DFT results

Within PBEsol on HSE06 geometries, Y on Al's site next to interstitial N in wurtzite AlN in P63mc (charge +2, spin 1/2, about C1 symmetry, nucleus: Al with 5 N at 1.86 to 2.14 Å and 2 Al at 2.61 to 2.62 Å, 1.88 Å from the atom with the most spin) is found to have an aluminum-27 nuclear quadrupole coupling eQV_zz/h of 10.2 MHz and a net unpaired spin inside the atomic Voronoi polyhedron of 0.013 electrons.